Computed values

trigonal ordered WS1.5Se0.5 (P-3m1), under biaxial strain of +2.4% in the (0001) plane by SevenNet-0+D3(BJ) (machine-learned potential) (remark: without LO-TO splitting) => ω_max(Γ) 393 cm^-1
In2PAs (P3m1), +2% biaxial strain in the (0001) plane by PET-OMat-S+D3(BJ) (machine-learned potential) (remark: without LO-TO splitting) => ω_max(Γ) 311 cm^-1
tetragonal ordered In0.5Al0.5Sb (P-4m2), +2.4% axial strain in the [001] direction by PET-MAD-S 1.6+D3(BJ) (machine-learned potential) (remark: without LO-TO splitting) => ω_max(Γ) 314 cm^-1
orthorhombic ordered Cd0.5Zn0.5Se0.75Te0.25 (Pmm2), shear strain of +2.4% between the [001] and [010] directions by PET-MAD-S 1.6 (machine-learned potential) (remark: without LO-TO splitting) => ω_max(Γ) 207 cm^-1